| Crystal | Case | Functional | Result |
|---|---|---|---|
| gaseous VPhCl3⁻ | triplet, anion of: trichloro(phenyl)vanadium | ωB97X-D3(BJ) | net atomic charge of vanadium in the Hirshfeld scheme 0.27 e; Hirshfeld charge of the Ph ligand -0.34 e; Hirshfeld partial charge on each chlorine atom -0.31 e; Hirshfeld atomic spin population of vanadium 1.84; Hirshfeld spin population on the phenyl ligand 0.02; Hirshfeld spin density on each chlorine atom 0.05 |
| gaseous VEt3(OH)⁺ | singlet, cation of: triethyl(hydroxo)vanadium | ωB97X-D3(BJ) | net atomic charge of vanadium in the Hirshfeld scheme 0.54 e; least positive Hirshfeld charge on one ethyl ligand 0.12 e; most positive Hirshfeld charge on one ethyl ligand 0.22 e; Hirshfeld charge of the hydroxo ligand 0.00 e |